First-principles data

trigonal TaZr<sub>7</sub>C<sub>4</sub> in No. 156 by r2SCAN+SOC (remark: doubtful: it includes the strain energy of another functional's geometry) → energy relative to the composition-weighted average of Zr<sub>2</sub>C and Ta<sub>2</sub>C in their P-3m1 forms 24.97 meV per atom
trigonal Ta<sub>7</sub>ZrC<sub>4</sub> in No. 156 by r2SCAN+SOC (remark: doubtful: it includes the strain energy of another functional's geometry) → energy relative to the composition-weighted average of Zr<sub>2</sub>C and Ta<sub>2</sub>C in their P-3m1 forms 19.28 meV per atom